- CaAg5Ga (I-4m2): r2SCAN energy of formation -0.16 eV per atom
- ZnCd$_2$O$_3$ (Cc): MACE-MPA-0 (machine-learned potential) energy of formation -1.27 eV per atom
- Li$_2$Sr$_2$PAs (P-6m2): r²SCAN+D3(BJ) (remark: doubtful: it includes the strain energy of another functional's geometry) energy of formation -1.21 eV per atom
- ZrTa$_2$W$_3$ (P4/mmm): r2SCAN energy of formation 0.04 eV per atom
- Mg$_2$Sc$_6$BO (Fm-3m): HSE06 energy of formation -0.75 eV per atom
- Ca3ZnAl3Sn2 (P-62m): TM (remark: doubtful: it includes the strain energy of another functional's geometry) energy of formation -0.41 eV per atom
- In$_5$As$_4$Sb (I-4): MS0 (remark: doubtful: it includes the strain energy of another functional's geometry) energy of formation -0.23 eV per atom
- Sc4Se5S (Pm): vdW-DF2 energy of formation -1.79 eV per atom
- Mo$_2$N (Pmmn): PBEsol energy of formation -0.42 eV per atom [experiment: Mo2N (phase not stated): formation enthalpy = -19.5 kcal/mol, or -0.282 eV/atom (298.15 K, combustion calorimetry)]
- TiGaB (P-6m2): r2SCAN energy of formation -0.34 eV per atom
- BaSrCa$_4$P$_4$ (C2/m): HSE06 energy of formation -1.25 eV per atom
- TaPtAl (F-43m): MS2 energy of formation -0.62 eV per atom